Calculated properties

compound; case; method; remark; result
gas-phase reaction AlH2(tBu) → AlH3 + Me2C=CH2; -; ωB97M(2)//PBE0-D3(BJ); not checked against measurements; enthalpy change of the reaction at 298 K 85.9 kJ/mol
α-cristobalite SiO2 (101) with silanol number α_OH = 4.9 nm⁻² (single silanols); "surface O atom (bonded to Si, and to Zr of the adsorbate; 0.3 Å below the adsorbate-free surface's top heavy atom) beside reacted Zr(NMe2)4 (turned into C8H26N4Zr (with H2 from the slab, on O)), adsorbate coverage of 0.61 per nm²"; PBEsol ΔSCF on r²SCAN+rVV10 geometries; "its lab check passed, but had no case like this; other products may be lower"; "O 1s core-level binding energy (CLBE, from the surface's pre-adsorption vacuum level, aligned to one measured peak) 536.37 eV; binding energy offset of the oxygen 1s photoemission peak from the substrate's own peak -1.57 eV"
the reaction RuO4(g) + 4 H2(g) → Ru(s) + 4 H2O(g); -; r²SCAN+rVV10//rev-vdW-DF2; this method missed its lab check, putting depositions too far uphill; "electronic contribution to the reaction energy -7.19 eV; Gibbs free energy change at 200 °C for gaseous reactants and products each at 1 bar -6.22 eV; Gibbs free energy change at 300 °C for gaseous reactants and products each at 1 bar -6.18 eV; Gibbs free energy change at 400 °C for gaseous reactants and products each at 1 bar -6.12 eV"
vacant O site near the boundary between non-crystalline HfO2 and non-crystalline InGaZn4O7; 6.7 Å from interface 1 in a-InGaZn4O7, coordinated by 2 Ga and 1 Zn, E_F at the a-InGaZn4O7 VBM, chemical potential referenced to O2 molecules; HSE06 hybrid DFT; "one site in one model; not checked against measurements"; "E_form(q = +1) 1.82 eV; E_form(q = 0) 3.59 eV"
amorphous Al2O3 with 7.2 OH per nm²; "reaction O-H* + MoO2Cl2 → O-MoO2Cl* + HCl at a full inhibitor layer of 1,3-diisopropylimidazol-2-ylidene (bound by IiPr → IiPr*; 0.9 per nm²), 1.11 nm² cell, gas at 10 Pa"; transition-state theory on ωB97M-V//r²SCAN+rVV10; "not checked against measurements; one patch of a glass that a learned potential made; the slab has a lower form; with estimated vibrations"; "Arrhenius activation energy of the reaction from the adsorbed state at 400 °C 0.86 eV; log10(k/s⁻¹) from the adsorbed state at 400 °C 6.8; log10(k_rev/s⁻¹) at 400 °C 7.3; Arrhenius activation energy for desorption of the gaseous product at 400 °C 0.59 eV; decadic logarithm of the rate constant for release of the gaseous product from the surface in s⁻¹ at 400 °C 10.8; log10 of the fraction of impinging molecules that react at 400 °C 0.0"
aqueous cleavage of the Ge-S bond of Ge(OH)3-SGeH3 (a cluster model of sulfur-passivated germanium) by H3PO4; 3 additional explicit H₂O, etchant at 1 mol L⁻¹, associative reaction path; ωB97M-V/C-PCM//B3LYP-D4; this method missed its lab check; "ΔG of the reactant complex vs. separated reactants (25 °C) 38.2 kJ/mol; relative Gibbs energy of TS1 (Ge-O bond forming and H transfer, 25 °C, separated reactants taken as zero) 75.6 kJ/mol; Gibbs energy of the addition intermediate at 25 °C measured from the isolated reactants 20.8 kJ/mol; relative Gibbs energy of TS2 (Ge-S cleavage and H transfer, 25 °C, separated reactants = 0) 84.3 kJ/mol; ΔG(separated reactants → product complex) at 25 °C 30.1 kJ/mol"
Mo(NH)I* decomposition to MoNI* + H* over Mo/N-terminated β-Mo2N(001); -; harmonic transition-state theory on RPBE//rev-vdW-DF2; the program warned about an electronic state; "log10 of the forward rate constant in s⁻¹ at 200 °C 3.3; log10 of the forward rate constant in s⁻¹ at 300 °C 5.0; log10 of the forward rate constant in s⁻¹ at 400 °C 6.2; log10 of the reverse rate constant in s⁻¹ at 300 °C, per site at unit coverages 3.4"
low-density non-crystalline InGaZnO4 (mass density 5.53 g/cm³); O atom (neighbours Ga at 1.83 Å (which has 4 O), Zn at 1.96 Å (4 O), In at 2.06 Å (5 O)), sample 4, generated by quenching, no defect introduced, smeared by 1 eV, energy axis anchored to the peak position measured for ZnO; LAK with a full core hole on r²SCAN geometries; "such values missed their lab check; a learned potential made the glass"; "O K-edge onset energy (σ = 0.25 Mb) 531.28 eV; center of gravity of the O K-edge absorption from 528 to 548 eV 538.45 eV; oxygen K-edge absorption peak energy (1st of 2 peaks) 534.3 eV; E_peak (O K-edge XAS, 2nd of 2 peaks) 540.5 eV"